Computed values

crystal, symmetry, system, method, remark, result
SiB2O5, #20, spin-unpolarized, r²SCAN+rVV10, -, E_f -2.71 eV per atom
YIrC2, #38, -, r2SCAN, with spin-orbit coupling, formation energy with respect to competing phases 106 meV/atom
Y2MgO4, #227, -, r2SCAN, -, magnetization M 0.00 μ_B/atom
Nb4Cr2FeBe6, #166, -, r2SCAN, -, largest atomic magnetic moment 2.07 μB; saturation magnetization 0.00 T; abs((N_↑ − N_↓)/(N_↑ + N_↓)) at E_F 0.00 %; ferromagnetic stabilization energy relative to the lowest competing magnetic order -53 meV per magnetic atom
HgBeSe2, #33, -, r²SCAN+rVV10, -, E_f -0.57 eV per atom
CoGa2, #123, (101)-oriented surface, r2SCAN, -, workfunction 4.49 eV
Co5SiP2, P4/nmm, -, r²SCAN+rVV10, -, ρ 7.36 g/cc; formation energy with respect to competing phases 50 meV/atom; cohesive energy (E_coh) 5.03 eV per atom; electronic DOS g(E_F) 0.42 per eV per atom
MnFe8, I4/mmm, (310) surface, r2SCAN, -, workfunction 4.02 eV